First-principles data

Cs5SbO [Immm] by r2SCAN+rVV10 → electron density of states mass 0.25 m_e, effective density of conduction states at 300 K 3.1e+18 per cm³, distance to the next conduction band 1.19 eV, hole mass 0.94 m_e, hole density of states mass 3.8 m_e, effective density of valence states at 300 K 1.9e+20 per cm³
PbEu2SnTe4 [P4/mmm] by r2SCAN+rVV10 → electron density of states mass 0.64 m_e, effective density of conduction states at 300 K 1.3e+19 per cm³, distance to the next conduction band of its spin 0.01 eV, hole mass 7.4 m_e, hole density of states mass 7.8 m_e, effective density of valence states at 300 K 5.5e+20 per cm³
K3UBr6 [P2_1/c] by r2SCAN+U → electron density of states mass 15 m_e, effective density of conduction states at 300 K 1.4e+21 per cm³, distance to the next conduction band of its spin 0.00 eV, distance to the conduction bottom of the other spin 0.11 eV, hole density of states mass 28 m_e, effective density of valence states at 300 K 3.6e+21 per cm³
AlMoF6 [Fm-3m] by r2SCAN+U → electron density of states mass 1.6 m_e, effective density of conduction states at 300 K 4.9e+19 per cm³, distance to the next conduction band of its spin 0.28 eV, hole mass 3.8 m_e, hole density of states mass 5.7 m_e, effective density of valence states at 300 K 3.4e+20 per cm³
KEr(SeO4)2 [P-3] by r²SCAN → electron density of states mass 0.60 m_e, effective density of conduction states at 300 K 1.2e+19 per cm³, distance to the next conduction band 1.31 eV, hole mass 11 m_e, hole density of states mass 15 m_e, effective density of valence states at 300 K 1.4e+21 per cm³
Fr6BaCl8 [Fm-3m] by r2SCAN+rVV10 → electron density of states mass 0.41 m_e, effective density of conduction states at 300 K 6.7e+18 per cm³, distance to the next conduction band 0.89 eV, hole mass 1.8 m_e, hole density of states mass 9.8 m_e, effective density of valence states at 300 K 7.7e+20 per cm³
RbLiAg2Br4 [I222] by r2SCAN+rVV10 → electron density of states mass 0.44 m_e, effective density of conduction states at 300 K 7.4e+18 per cm³, distance to the next conduction band 2.35 eV, hole mass 0.73 m_e, hole density of states mass 0.74 m_e, effective density of valence states at 300 K 1.6e+19 per cm³
C9H11ClN4 [P-1] by r2SCAN+rVV10 → electron density of states mass 9.9 m_e, effective density of conduction states at 300 K 7.8e+20 per cm³, distance to the next conduction band 0.22 eV, hole mass 13 m_e, hole density of states mass 11 m_e, effective density of valence states at 300 K 9.2e+20 per cm³
Li3CoFeO5 [C2/m] by r2SCAN+U → electron density of states mass 4.6 m_e, effective density of conduction states at 300 K 2.5e+20 per cm³, distance to the next conduction band of its spin 0.17 eV, hole mass 11 m_e, hole density of states mass 9.6 m_e, effective density of valence states at 300 K 7.4e+20 per cm³
K5AlGe8 [R-3m] by r²SCAN → electron density of states mass 1.0 m_e, effective density of conduction states at 300 K 2.5e+19 per cm³, distance to the next conduction band 0.17 eV, hole mass 0.85 m_e, hole density of states mass 1.8 m_e, effective density of valence states at 300 K 5.8e+19 per cm³
Rb3Cd2PdF9 [P-3m1] by r²SCAN → electron density of states mass 7.1 m_e, effective density of conduction states at 300 K 4.7e+20 per cm³, distance to the next conduction band of its spin 0.09 eV, hole mass 1.7 m_e, hole density of states mass 3.1 m_e, effective density of valence states at 300 K 1.4e+20 per cm³
Cs3K2AuBi2 [R-3m] by r2SCAN+rVV10 → electron density of states mass 0.19 m_e, effective density of conduction states at 300 K 2.1e+18 per cm³, distance to the next conduction band 0.85 eV, hole mass 1.3 m_e, hole density of states mass 3.2 m_e, effective density of valence states at 300 K 1.4e+20 per cm³
K3Li2CuF8 [P-3m1] by r²SCAN → electron density of states mass 18 m_e, effective density of conduction states at 300 K 1.9e+21 per cm³, distance to the next conduction band of its spin 0.00 eV, hole mass 20 m_e, hole density of states mass 18 m_e, effective density of valence states at 300 K 2e+21 per cm³
LiMgAlF6 [P321] by r²SCAN → electron density of states mass 0.58 m_e, effective density of conduction states at 300 K 1.1e+19 per cm³, distance to the next conduction band 2.69 eV, hole mass 20 m_e, hole density of states mass 29 m_e, effective density of valence states at 300 K 3.8e+21 per cm³
BiZn2ScO6 [R3] by r²SCAN → electron density of states mass 0.37 m_e, effective density of conduction states at 300 K 5.7e+18 per cm³, distance to the next conduction band 3.51 eV, hole mass 4.3 m_e, hole density of states mass 9.2 m_e, effective density of valence states at 300 K 7e+20 per cm³
ordered Cs0.75K0.25S [Immm] by r2SCAN+rVV10 → electron density of states mass 1.8 m_e, effective density of conduction states at 300 K 6e+19 per cm³, distance to the next conduction band 0.44 eV, hole mass 2.9 m_e, hole density of states mass 3.8 m_e, effective density of valence states at 300 K 1.9e+20 per cm³
CaZnIrO5 [C2/c] by r²SCAN → electron density of states mass 2.4 m_e, effective density of conduction states at 300 K 9.3e+19 per cm³, distance to the next conduction band of its spin 0.07 eV, hole mass 2.9 m_e, hole density of states mass 5.7 m_e, effective density of valence states at 300 K 3.4e+20 per cm³
MnTcBr6 [P-31m] by r2SCAN+U+rVV10 → electron density of states mass 8.0 m_e, effective density of conduction states at 300 K 5.7e+20 per cm³, distance to the next conduction band of its spin 0.02 eV, hole mass 3.2 m_e, hole density of states mass 6.3 m_e, effective density of valence states at 300 K 4e+20 per cm³
Sc3BSe6 [Cmc2_1] by r²SCAN → electron density of states mass 1.8 m_e, effective density of conduction states at 300 K 6.2e+19 per cm³, distance to the next conduction band 0.00 eV, hole mass 0.60 m_e, hole density of states mass 1.8 m_e, effective density of valence states at 300 K 6.1e+19 per cm³
TlVAsI6 [P312] by r2SCAN+U+rVV10 → electron density of states mass 3.1 m_e, effective density of conduction states at 300 K 1.4e+20 per cm³, distance to the next conduction band of its spin 0.00 eV, hole mass 6.8 m_e, hole density of states mass 7.2 m_e, effective density of valence states at 300 K 4.9e+20 per cm³
LiCl2 [P-1] by r2SCAN+rVV10 → electron density of states mass 4.4 m_e, effective density of conduction states at 300 K 2.3e+20 per cm³, distance to the next conduction band 4.71 eV, hole mass 2.0 m_e, hole density of states mass 5.1 m_e, effective density of valence states at 300 K 2.9e+20 per cm³
Ca9Y3Co4O24 [P1] by r2SCAN+U → electron density of states mass 8.0 m_e, effective density of conduction states at 300 K 5.7e+20 per cm³, distance to the next conduction band of its spin 0.05 eV, distance to the conduction bottom of the other spin 0.70 eV, hole mass 9.0 m_e, hole density of states mass 6.4 m_e
Zn2FeWO6 [P1] by r2SCAN+U → electron density of states mass 2.8 m_e, effective density of conduction states at 300 K 1.2e+20 per cm³, distance to the next conduction band of its spin 0.07 eV, hole mass 34 m_e, hole density of states mass 16 m_e, effective density of valence states at 300 K 1.7e+21 per cm³
CsSr2PaO5 [Immm] by r²SCAN → electron density of states mass 16 m_e, effective density of conduction states at 300 K 1.5e+21 per cm³, distance to the next conduction band 0.30 eV, hole mass 10 m_e, hole density of states mass 12 m_e, effective density of valence states at 300 K 1.1e+21 per cm³